First-principles data

## wurtzite GaN [P63mc], platinum interstitial, charge +1, spin 1/2, about C1 symmetry, nucleus: Ga with 4 N at 1.89 to 2.10 Å and 1 Pt at 2.45 Å, 2.45 Å from the atom with the most spin
hybrid DFT (HSE06) results
remark: the isotropic part lacks core polarization
smallest-magnitude principal value of the ⁶⁹Ga hyperfine tensor: -93.1 MHz
middle principal value of A(⁶⁹Ga) by magnitude: -99.8 MHz
principal value of A(⁶⁹Ga) with the greatest magnitude: -105 MHz

## monoclinic Ga2O3, oxygen-site vacancy adjacent to a zinc-on-gallium substitution, charge 0, spin 1/2, on the O site with 3 Ga at a mean 1.91 Å and the Ga site with 6 O at a mean 2.00 Å, about C1 symmetry, nucleus: Ga with 3 O at 1.84 to 1.88 Å, with the most spin
hybrid DFT (HSE06) results
remark: this charge is never the stable one; the isotropic part lacks core polarization
smallest-magnitude principal value of the ⁶⁹Ga hyperfine tensor: 2383 MHz
middle principal value of A(⁶⁹Ga) by magnitude: 2384 MHz
principal value of A(⁶⁹Ga) with the greatest magnitude: 2618 MHz

## cubic GaAs, arsenic-site vacancy adjacent to gallium on the arsenic site, charge 0, spin 1/2, about C1 symmetry, nucleus: Ga with 4 Ga at 2.41 to 2.58 Å, part of the defect and with the most spin
hybrid DFT (HSE06) results
remark: the isotropic part lacks core polarization
smallest-magnitude principal value of the ⁶⁹Ga hyperfine tensor: 88.7 MHz
middle principal value of A(⁶⁹Ga) by magnitude: -126 MHz
principal value of A(⁶⁹Ga) with the greatest magnitude: -133 MHz

## cubic GaP, hafnium-on-gallium substitution, charge 0, spin 1/2, about D2 symmetry, nucleus: Ga with 4 P at 2.35 to 2.37 Å, 3.92 Å from the atom with the most spin, mean of 4 alike
hybrid DFT (HSE06) results
remark: the isotropic part lacks core polarization
smallest-magnitude principal value of the ⁶⁹Ga hyperfine tensor: 212 MHz
middle principal value of A(⁶⁹Ga) by magnitude: 212 MHz
principal value of A(⁶⁹Ga) with the greatest magnitude: 226 MHz

## monoclinic InGaZnO4 [P2/m], vanadium-on-gallium substitution, Ga and Zn ordered in rows, charge 0, spin 1, about Cs symmetry, nucleus: Ga with 5 O at 1.87 to 2.17 Å, 3.32 Å from the atom with the most spin, mean of 2 alike
hybrid DFT (HSE06) results
remark: the isotropic part lacks core polarization
smallest-magnitude principal value of the ⁶⁹Ga hyperfine tensor: 6.17 MHz
middle principal value of A(⁶⁹Ga) by magnitude: 6.70 MHz
principal value of A(⁶⁹Ga) with the greatest magnitude: 8.26 MHz